Calculated properties

r2SCAN+rVV10 predicts that 3-hexyne adsorbed on amorphous SiO2 with a methylated surface, used as a model of SiOCH, having 2.8 Si-CH3 and 1.4 OH per square nanometer (1.45 nm² periodic slab model) (remark: one patch of a glass that a learned potential made; the slab may have a lower form) has a Δμ per cell on adsorption (positive for positive end outward) of 0.09 e Å, a zero-point energy correction to the adsorption energy of 0.03 eV and a ΔS_ads^harm at 250 °C, 1 bar of -161 J/(mol K).